Calculated properties

DFT-r2SCAN predicts that a neutral vacant cadmium site (Va_Cd) (next to 4 S) in Cd3HgS3Se (space group P3m1, No. 156) (32 atoms/cell) (remark: doubtful: the moment doesn't fit the electron count, so bands are partly filled on this k-mesh) has a net μ_spin per cell of 1.462 μB and a highest spin magnetic moment among all atomic sites of 0.167 μB.

vdW-DF-cx predicts that a (100)-oriented surface of HgAg2SiTe4 (space group I-42m, No. 121) (15.5 Å thick film) has a VBM depth below vacuum of 5.31 eV.

MACE-MPA-0 (machine-learned potential) predicts that NbTiO4 (space group Imm2, No. 44) has a GH of 17.79 GPa, a Young's modulus (Voigt–Reuss–Hill average) of 49.84 GPa and a νH of 0.401.

PBE+D3(BJ) gives 3R-MoSe2 (space group R3m) an atomic volume of 19.7 Å³ per atom.